crystal  symmetry  system  functional  remark  result
α-stannous oxide  -  F_O, charge +1  DFT-r2SCAN  such values missed their lab check  mean initial-state O 1s binding energy shift of 4 atoms at 2.6 Å from the defect centre, relative to the pristine crystal 0.25 eV; mean initial-state O 1s binding energy shift of 2 atoms at 3.8 Å from the defect centre, relative to the pristine crystal 0.29 eV; mean initial-state O 1s binding energy shift of 2 atoms at 3.9 Å from the defect centre, relative to the pristine crystal 0.30 eV
bixbyite indium sesquioxide  -  C_O, charge +4  DFT-r2SCAN  such values missed their lab check; metastable, as the same atoms form a lower defect  initial-state O 1s core-level shift ΔEB with respect to the perfect crystal for the atom at 1.8 Å from the defect centre 3.82 eV; initial-state O 1s core-level shift ΔEB with respect to the perfect crystal for the atom at 2.3 Å from the defect centre 3.59 eV; initial-state O 1s core-level binding-energy shift relative to the perfect crystal (single atom 2.6 Å from the defect center, lower value of the 2 inequivalent sites at that distance) 1.71 eV; initial-state O 1s core-level shift (CLS, binding-energy scale) from pristine bulk for one atom in the shell 2.6 Å from the defect center, higher in value of the shell's 2 site classes 2.11 eV; initial-state O 1s core-level binding-energy shift relative to the perfect crystal (single atom 3.0 Å from the defect center, lower value of the 2 inequivalent sites at that distance) 1.25 eV; initial-state O 1s core-level shift (CLS, binding-energy scale) from pristine bulk for one atom in the shell 3.0 Å from the defect center, higher in value of the shell's 2 site classes 1.49 eV
HfZrO4  Pc  F on O's site next to a vacancy of O, polar orthorhombic phase, Hf and Zr in alternate (001) planes, charge +1, on the O site with 2 Hf at 2.12 to 2.24 Å and 2 Zr at 2.15 to 2.26 Å and the O site with 2 Hf at 2.04 to 2.13 Å and 1 Zr at 2.17 Å  DFT-r2SCAN  such values missed their lab check  initial-state O 1s core-level shift ΔEB with respect to the perfect crystal for the atom at 1.9 Å from the defect centre 0.40 eV; initial-state O 1s core-level shift ΔEB with respect to the perfect crystal for the atom at 2.2 Å from the defect centre 0.25 eV; initial-state O 1s core-level shift ΔEB with respect to the perfect crystal for the atom at 2.7 Å from the defect centre 0.18 eV; initial-state O 1s core-level binding-energy shift relative to the perfect crystal (single atom 3.1 Å from the defect center, lower value of the 2 inequivalent sites at that distance) 0.21 eV; initial-state O 1s core-level shift (CLS, binding-energy scale) from pristine bulk for one atom in the shell 3.1 Å from the defect center, higher in value of the shell's 2 site classes 0.40 eV; initial-state O 1s core-level shift ΔEB with respect to the perfect crystal for the atom at 3.4 Å from the defect centre 0.19 eV
rutile stannic oxide  P4₂/mnm  nearest-neighbor N_O–Zn_Sn pair, charge +3  DFT-r2SCAN  such values missed their lab check  initial-state O 1s core-level shift ΔEB with respect to the perfect crystal for the atom at 1.9 Å from the defect centre 4.16 eV; initial-state O 1s core-level shift ΔEB with respect to the perfect crystal for the atom at 2.0 Å from the defect centre 3.75 eV; initial-state O 1s core-level shift ΔEB with respect to the perfect crystal for the atom at 2.1 Å from the defect centre 0.93 eV; initial-state O 1s core-level shift ΔEB with respect to the perfect crystal for the atom at 2.2 Å from the defect centre 0.63 eV; initial-state O 1s core-level shift ΔEB with respect to the perfect crystal for the atom at 2.6 Å from the defect centre 0.70 eV; initial-state O 1s core-level shift ΔEB with respect to the perfect crystal for the atom at 3.3 Å from the defect centre 1.35 eV
zircon (ZrSiO₄)  -  Al_Si, charge -1  DFT-r2SCAN  such values missed their lab check  mean initial-state O 1s binding energy shift of 4 atoms at 1.7 Å from the defect centre, relative to the pristine crystal -0.97 eV; mean initial-state O 1s binding energy shift of 4 atoms at 3.3 Å from the defect centre, relative to the pristine crystal -0.28 eV; mean initial-state O 1s binding energy shift of 5 atoms at 3.5 Å from the defect centre, relative to the pristine crystal -0.26 eV
rutile titania  P4₂/mnm  F_O, charge +1  DFT-r2SCAN  such values missed their lab check  initial-state O 1s core-level shift ΔEB with respect to the perfect crystal for the atom at 2.5 Å from the defect centre -0.05 eV; mean initial-state O 1s binding energy shift of 4 atoms at 2.7 Å from the defect centre, relative to the pristine crystal -0.01 eV; mean initial-state O 1s binding energy shift of 4 atoms at 2.8 Å from the defect centre, relative to the pristine crystal 0.00 eV; mean initial-state O 1s binding energy shift of 2 atoms at 2.9 Å from the defect centre, relative to the pristine crystal 0.01 eV; mean initial-state O 1s binding energy shift of 2 atoms at 3.3 Å from the defect centre, relative to the pristine crystal -0.08 eV; mean initial-state O 1s binding energy shift of 2 atoms at 3.9 Å from the defect centre, relative to the pristine crystal 0.23 eV
α-quartz silicon dioxide  P3₂21  nearest-neighbor P_Si–V_O pair, charge +1  DFT-r2SCAN  such values missed their lab check  initial-state O 1s core-level shift (CLS, binding-energy scale) from pristine bulk for one atom in the shell 3.4 Å from the defect center, higher in value of the shell's 2 site classes 0.82 eV; initial-state O 1s core-level shift ΔEB with respect to the perfect crystal for the atom at 3.8 Å from the defect centre 0.69 eV
InGaZnO₄ (indium gallium zinc oxide)  P2/m  nearest-neighbor N_O–V_In pair, Ga and Zn ordered in rows, charge +2, on the In site with 6 O at 2.15 to 2.21 Å and the O site with 1 Ga at 1.94 Å and 3 In at 2.21 to 2.23 Å  DFT-r2SCAN  such values missed their lab check  initial-state O 1s core-level binding-energy shift relative to the perfect crystal (single atom 3.3 Å from the defect center, lower value of the 2 inequivalent sites at that distance) 0.86 eV; initial-state O 1s core-level shift (CLS, binding-energy scale) from pristine bulk for one atom in the shell 3.3 Å from the defect center, higher in value of the shell's 2 site classes 1.09 eV; initial-state O 1s core-level shift ΔEB with respect to the perfect crystal for the atom at 3.4 Å from the defect centre -0.39 eV; initial-state O 1s core-level shift ΔEB with respect to the perfect crystal for the atom at 3.8 Å from the defect centre 0.69 eV; initial-state O 1s core-level shift ΔEB with respect to the perfect crystal for the atom at 4.8 Å from the defect centre 1.38 eV